Calculated properties

rev-vdW-DF2 run on hydroxylated α-Al2O3(0001) (15.3 bridging OH/nm²), band of the Si-N stretch of N bonded to two C and Si (one mode per cell) at the reacting site after the step O-H* + SiMe2(NMe2)2 → O-SiMe2(NMe2)* + HNMe2, cell covering 1.4 square nanometres (remark: not checked against measurements; the product may have lower forms) finished: infrared intensity (per cell, field normal to the surface) = 0.2 km/mol
rev-vdW-DF2 run on amorphous SiO2 with 4.1 OH per nm², band of the Hf-N stretch of N bonded to two C and Hf (mixed with the skeletal bend at N bonded to two C and Hf; one mode per cell) at the reacting site after the step O-H* + O-Hf(C5H5)(NMe2)2* → (O)2Hf(C5H5)(NMe2)* + HNMe2 (earlier: HfCp(NMe2)3 binds at O-H and loses NMe2 as HNMe2), 1.5 nm² cell (remark: not checked against measurements; one small patch, and a learned potential made the glass; the product may have lower forms; less sure, as it couples to atoms that were held) finished: infrared intensity (per cell, field normal to the surface) = 1.6 km/mol